Calculated properties

- tetragonal HfN2Zn (space group I41/amd, No. 141): DFT-HSE06 calculated band gap 1.77 eV
- ScPd2Ga (space group P63/mmc): HSEsol calculated band gap 0.00 eV
- SnSi7 (space group P-4m2), +1% biaxial strain in the (001) plane: DFT-r2SCAN calculated band gap 0.42 eV
- cubic HK3Se (space group Pm-3m, No. 221): r2SCANh calculated band gap 4.09 eV
- monoclinic GeSe6Sn2 (space group C2/m, No. 12): optB88-vdW calculated band gap 0.27 eV
- Rh4Pt (space group I4/m): DFT-HSE06 calculated band gap 0.00 eV
- trigonal AlAs2Ga3P2 (space group P3m1, No. 156), pressurized to 4 GPa: WC calculated band gap 0.95 eV
- MoWTe4 (space group P-6m2), 1 + 1 superlattice: rVV10 calculated band gap 0.73 eV
- Mg2Cd2ZnTe5 (space group R3m), +2.25% shear strain between [0001] and [1-100]: DFT (LDA) calculated band gap 0.99 eV
- Mg4SSe3 (space group Pm-3m), -1.5% uniaxial strain along [001], other dimensions held: DFT (LDA) calculated band gap 1.83 eV
- monoclinic Al4AsIn2P3Sb2 (space group C2, No. 5): DFT-HSE06 calculated band gap 1.18 eV
- La2SeF2Cl2 (space group R-3m): HSE06+D3(BJ) calculated band gap 3.66 eV